Computed values

Crystal & Space group & Case & Functional & Result \\
\hline
NaLiH4O2BrI & Pm & at 2 GPa & r²SCAN & longest distance from Li to its first shell of neighbours 1.978 Å; change in volume -8.222 % \\
Ta2Li & P21/m & at 10 GPa & r²SCAN & longest distance from Li to its first shell of neighbours 3.404 Å; change in volume -10.95 % \\
Li3TaSe2Te2 & Cmm2 & - & r²SCAN & longest distance from Li to its first shell of neighbours 3.291 Å \\